First-principles data

PET-OMat-S (machine-learned potential) predicts that trigonal SnO2 in P3221 has an isotropic shear modulus μ (Hill approximation) of 7.44 GPa, a Hill Young's modulus EH of 18.99 GPa, an elastic tensor component C11 of 19.15 GPa, an elastic tensor component C12 of 9.10 GPa, an elastic tensor component C13 of 8.28 GPa and an elastic tensor component C33 of 43.99 GPa. Measurements on SnO2 (P42/mnm) find a shear modulus of 101.7 GPa and a Young's modulus of 263 GPa (298 K).
r²SCAN predicts that Al2NP in Pmc21 has an isotropic shear modulus μ (Hill approximation) of 74.01 GPa, a Hill Young's modulus EH of 187.4 GPa, a VRH Poisson's ratio of 0.266, a Vickers hardness HV from an empirical formula of 11.18 GPa and a longitudinal sound speed in the polycrystalline material of 9.121 km/s.
SevenNet-0 (machine-learned potential) gives tetragonal LuBiAl2O6 in P4/mmm an isotropic shear modulus μ (Hill approximation) of 108.5 GPa, a Hill Young's modulus EH of 277.8 GPa, an elastic tensor component C11 of 336.6 GPa, an elastic tensor component C12 of 155.3 GPa, an elastic tensor component C13 of 140.7 GPa and an elastic tensor component C33 of 352.8 GPa.
EAM (force field) predicts that PtCu2Al2 in R3m (remark: doubtful: it relaxed to a cell whose proportions differ from the given one's by over 8%) has an isotropic shear modulus μ (Hill approximation) of 38.18 GPa, a Hill Young's modulus EH of 103.5 GPa, an elastic tensor component C11 of 190.9 GPa, an elastic tensor component C12 of 100.1 GPa, an elastic tensor component C13 of 76.54 GPa and an elastic tensor component C33 of 183.9 GPa.
SevenNet-l3i5+D3(BJ) (machine-learned potential) gives HgCd7S6Se2 in Cm an isotropic shear modulus μ (Hill approximation) of 12.25 GPa and a Hill Young's modulus EH of 34.23 GPa.
Stillinger-Weber (force field) gives tetragonal Hg3S2Se in I-4m2 an isotropic shear modulus μ (Hill approximation) of 22.16 GPa, a Hill Young's modulus EH of 59.43 GPa, an elastic tensor component C11 of 94.72 GPa, an elastic tensor component C12 of 40.96 GPa, an elastic tensor component C13 of 51.08 GPa and an elastic tensor component C33 of 84.11 GPa.
PET-OMat-S (machine-learned potential) gives FeCo2Mn in C2/m an isotropic shear modulus μ (Hill approximation) of 80.77 GPa, a Hill Young's modulus EH of 205.7 GPa, a VRH Poisson's ratio of 0.274, a longitudinal sound speed in the polycrystalline material of 5.607 km/s, a S-wave velocity of the polycrystalline material of 3.131 km/s and a θD from elastic constants of 459.5 K.
PET-MAD-S 1.6 (machine-learned potential) predicts that monoclinic ScInN2 in C2/m has an isotropic shear modulus μ (Hill approximation) of 120.4 GPa and a Hill Young's modulus EH of 299.3 GPa.
MACE-MPA-0 (machine-learned potential) predicts that tetragonal GdLiAl3 in I4mm has an isotropic shear modulus μ (Hill approximation) of 36.48 GPa, a Hill Young's modulus EH of 91.72 GPa, an elastic tensor component C11 of 101.8 GPa, an elastic tensor component C12 of 49.70 GPa, an elastic tensor component C13 of 45.24 GPa and an elastic tensor component C33 of 85.56 GPa.
SevenNet-0 (machine-learned potential) predicts that hexagonal Zn4InScO7 in P63/mmc has an isotropic shear modulus μ (Hill approximation) of 44.22 GPa, a Hill Young's modulus EH of 119.9 GPa, an elastic tensor component C11 of 210.7 GPa, an elastic tensor component C12 of 131.5 GPa, an elastic tensor component C13 of 88.16 GPa and an elastic tensor component C33 of 210.3 GPa.
MACE-MPA-0 (machine-learned potential) gives orthorhombic SiGe in Imm2 an isotropic shear modulus μ (Hill approximation) of 25.60 GPa, a Hill Young's modulus EH of 67.97 GPa, a VRH Poisson's ratio of 0.328, a Vickers hardness HV from an empirical formula of 3.865 GPa, a longitudinal sound speed in the polycrystalline material of 5.235 km/s and a S-wave velocity of the polycrystalline material of 2.650 km/s.
SevenNet-l3i5 (machine-learned potential) gives monoclinic Co2Ni2VSi3 in Pm an isotropic shear modulus μ (Hill approximation) of 41.46 GPa and a Hill Young's modulus EH of 115.4 GPa.